First-principles data

With HSE, we obtain for oxygen vacancy near the a-ZrO<sub>2</sub>/a-Al<sub>2</sub>O<sub>3</sub> interface (0.1 Å into the amorphous Al2O3 from interface 1, total charge 0, reaction: the O vacancy + H2 → 2 H on its cations) (remark: one path at one site in one model; the start was held apart, and is no minimum; the H2 is bound to the site; not checked against measurements) an energy difference between final and initial states, E<sub>f</sub> − E<sub>i</sub> of -1.33 eV.

With HSE, we obtain for a silicon dangling bond with two O back-bonds and one Si back-bond near the SiO<sub>2</sub>/Si(001) interface (model no. 2) (0.9 Å into the amorphous SiO2 from interface 1, total charge 0, reaction: Si-H → bare Si + H in a nearby bond) (remark: one path at one site in one model; this method missed its lab check) an energy difference between final and initial states, E<sub>f</sub> − E<sub>i</sub> of 2.65 eV.

With RPBE, we obtain for an O dangling bond (backed by one Si) near the interface of SiO2 on Si0.75Ge0.25(001) strained to Si (5.3 Å into the amorphous SiO2 from interface 1, total charge 0, reaction: O-H + H′2 → O-H′ + HH′) (remark: one path at one site in one model; the reactants have a lower arrangement; the products have a lower arrangement; the same calculation in HSE06 missed its lab check) an energy difference between final and initial states, E<sub>f</sub> − E<sub>i</sub> of -0.18 eV.

With r2SCAN+rVV10, we obtain for the nitrogen dangling bond backed by one aluminum and two gallium atoms in the vicinity of the Al<sub>2</sub>O<sub>3</sub>/Al<sub>0.25</sub>Ga<sub>0.75</sub>N(0001) interface (1.1 Å into the Al0.25Ga0.75N from interface 2, the N face, (000-1), of Al0.25Ga0.75N against Al2O3, total charge 0, reaction: N• + H2 → N-H + H) (remark: one path at one site in one model; the start was held apart, and is no minimum; not checked against measurements) an energy difference between final and initial states, E<sub>f</sub> − E<sub>i</sub> of -0.54 eV.